Computed values

r2SCAN+U+rVV10 gives lead manganese chloride (Pb₅Mn₃Cl₁₆) (Cm, monoclinic) a volume magnetization μ_0M of 0.083 T.
r2SCAN+rVV10 gives rubidium plutonium tin telluride (Rb₄Pu₃SnTe₈) (R3̄m, rhombohedral) a volume magnetization μ_0M of 0.27 T and a P(E_F) of 81 %.